Computed values

Formula, Space group, System, Method, Calculated band gap [eV]
Ag2I4Se, No. 87, with the lattice vectors of Ag2TeI4, GGA-PBEsol, 1.33